Computed values

| Formula | Space group | Case | Functional | Electron affinity χ [eV] |
|---|---|---|---|---|
| La2MgTe4 (1 0 1) | I-42d | a half layer of La termination above Te, from the bulk band edges | r2SCAN+rVV10 | 3.12 |
| RbLiMoO4 (3 1 -1) | Cc | O termination above O, from the bulk band edges | HSE06 | 2.11 |
| TiSe3 | P21/m | (10-1) surface, ending in Se over 2 Se, from the bulk band edges | HSE06 | 4.48 |
| GeV4S8 (1 0 0) | F-43m | 2 S termination above 2 S and 2 V, from the bulk band edges | HSE06 | 4.91 |